Calculated properties

Y2GeSi2 (space group Immm) by HSE06 → incompressibility 83 GPa
Y3Lu5O4 (space group C2) by PBEsol → incompressibility 98 GPa
B2 GaRu by PET-OMAD-S (machine-learned potential) → incompressibility 206 GPa
Ru3PdAl4 (space group Im-3m) by PET-OMAD-S (machine-learned potential) → incompressibility 195 GPa
Ga5IrZr (space group P4/mmm) by PET-OMat-S (machine-learned potential) → incompressibility 109 GPa
WAs2 (space group P-6m2) by PBEsol → incompressibility 120 GPa
W4SiC3 (space group Fmm2) by PBEsol → incompressibility 332 GPa
Os7Re (space group P-6m2) by PET-OMAD-S (machine-learned potential) → incompressibility 376 GPa
Be8SeO7 (space group P3m1) by PBEsol → incompressibility 179 GPa
MgCu4Zn (space group F-43m) by PBEsol → incompressibility 118 GPa
InSbO3 (space group Pna21) by PBEsol → incompressibility 30 GPa
GaCaBa (space group P4/nmm) by PBEsol → incompressibility 22 GPa
Ca3SrK2Rb2Sb4 (space group Fmm2) by PBEsol → incompressibility 18 GPa
In3BP3Sb (space group Amm2) by PET-MAD-S 1.6 (machine-learned potential) → incompressibility 69 GPa
PdFe4Zr (space group F-43m) by PBEsol → incompressibility 179 GPa
Ta4Nb (space group I4/mmm) by SevenNet-0 (machine-learned potential) → incompressibility 194 GPa
CaCu2Al (space group R-3m) by PBEsol → incompressibility 61 GPa
In2ZnLa (space group P4/mmm) by PET-OMat-S (machine-learned potential) → incompressibility 48 GPa
Li2BaSrP2 (space group P-3m1) by N12 → incompressibility 44 GPa
CdBaO2 (space group P3121) by PBEsol → incompressibility 76 GPa
CdHgZn2Te4 (space group I-4) by PET-OMAD-S (machine-learned potential) → incompressibility 44 GPa
In2AgNb (space group P4/mmm) by MACE-MPA-0 (machine-learned potential) → incompressibility 98 GPa
Al8P5Sb3 (space group Pm) by PET-OMAD-S (machine-learned potential) → incompressibility 68 GPa
Pd2ScLi (space group P4/mmm) by PBEsol → incompressibility 109 GPa